{"formula": "Zr substituting for Ti at the 180° domain wall on (100) in tetragonal BaTiO3", "case": "SrTiO3-clamped a and b axes, net charge 0 on the defect, crystal coordinates (0.5, 0.5, 0.5) in the non-polar parent cell, defect density on the wall 1 per 65 Å², wall moving as a whole flat front", "xc": "PBEsol on r2SCAN+rVV10 geometries", "remark": "not checked against measurements", "barrier for the wall to step through the defect (easier direction) [eV]": 0.203}
{"formula": "Al-doped 180° (010) domain wall (Al on the Hf site) in the polar orthorhombic Pca2_1 phase of HfO2", "case": "in-register polar layers, tetragonal pattern unchanged, biaxial strain +1% normal to the polar axis, defect charge -1, non-polar parent-cell position (0, 0, 0), 1 defect/53 Å² of wall, oxygen not leaving its cation tetrahedron as the wall moves", "xc": "PBEsol on r2SCAN+rVV10 geometries", "remark": "not checked against measurements; uncorrected for its images' field, which can attract the wall", "barrier for the wall to step through the defect (easier direction) [eV]": 0.059, "barrier for the wall to step through the defect (harder direction) [eV]": 0.335, "highest overall climb for the wall to pass the defect (easier direction) [eV]": 0.784, "highest overall climb for the wall to pass the defect (harder direction) [eV]": 0.784}
{"formula": "Cd in place of Zn at the 180° domain wall on (21-30) in wurtzite ZnO", "case": "an IDB* with a kink every 2½ cells, whose step moves those kinks, charge 0, one defect per 89 Å² of wall", "xc": "LDA on r2SCAN+rVV10 geometries", "remark": "not checked against measurements", "barrier for the wall to step through the defect (easier direction) [eV]": 0.452, "barrier for the wall to step through the defect (harder direction) [eV]": 0.455, "highest overall climb for the wall to pass the defect (easier direction) [eV]": 0.601, "highest overall climb for the wall to pass the defect (harder direction) [eV]": 0.632, "barrier for the same area of wall without the defect [eV]": 0.524}
{"formula": "P dopant on the N sublattice at the (10-10)-plane 180° domain wall in wurtzite AlN", "case": "IDB*-type inversion domain wall (zigzag), defect in the 0 charge state, areal defect density 1/185 Å⁻², flat-wall migration", "xc": "HSE06 on r2SCAN+rVV10 geometries", "remark": "not checked against measurements", "barrier for the wall to step through the defect (easier direction) [eV]": 5.874, "barrier for the wall to step through the defect (harder direction) [eV]": 5.933, "highest overall climb for the wall to pass the defect (easier direction) [eV]": 6.030, "highest overall climb for the wall to pass the defect (harder direction) [eV]": 6.070, "barrier for the same area of wall without the defect [eV]": 5.947}